formula	symmetry	system	functional	remark	bulk modulus K [GPa]
MgZr2O5	Cmcm	-	rigid-ion Morse (force field)	-	162
K2PbSnBi2	P3m1	-	GGA-PBEsol	-	20
MoTa2NbC4	Pmmm	-	GGA-PBEsol	-	341
Sc2ZrAg3	P4/mmm	-	GGA-PBEsol	-	101
Hf2Zr2CN3	P3m1	-	GGA-PBEsol	-	259
LiSbAs2	I-42d	-	GGA-PBEsol	-	34
Mg2GeS4	I-42m	-	MACE-MPA-0 (machine-learned potential)	-	35
sodium tribromide	P-1	-	GGA-PBEsol	doubtful: it relaxed to a cell whose proportions differ from the given one's by over 8%	8
Nb4W3Mo2	P-3m1	-	GGA-PBEsol	-	248
tantalum arsenide	I41md	at a pressure of 12 GPa	GGA-PBEsol	-	242
WMo2Pt	Ama2	-	GGA-PBEsol	-	301
TiRh2Ge2	I4/mmm	-	PET-OMat-S (machine-learned potential)	-	148
Sc2InSb	R-3m	-	MACE-MPA-0 (machine-learned potential)	-	49
Ta3Nb2Zn	P4/mmm	-	SevenNet-l3i5 (machine-learned potential)	-	177
B5P3AsSb	R3m	-	PET-OMat-S (machine-learned potential)	-	133
PtSbSe	Pmn21	-	GGA-PBEsol	-	113